* MgCo$_3$Ru$_3$P$_4$ in P-6m2: DFT-r2SCAN electrons per atom (filled shells, Co 3d) 7.9, band centre from the Fermi level (filled shells, Co 3d) -2.01 eV, electrons per atom (filled shells, Ru 4d) 7.4, band centre from the Fermi level (filled shells, Ru 4d) -3.05 eV, electrons per atom (filled shells, P 3p) 3.6, band centre from the Fermi level (filled shells, P 3p) -5.33 eV
* americium dibromide (AmBr$_2$) in Pnma: r2SCAN+rVV10 electrons per atom (filled shells, Am 6d) 1.3, electrons per atom (filled shells, Am 5f) 7.0, band centre from the valence band top (filled shells, Am 5f) -0.26 eV, electrons per atom (filled shells, Br 4p) 5.3, band centre from the valence band top (filled shells, Br 4p) -4.74 eV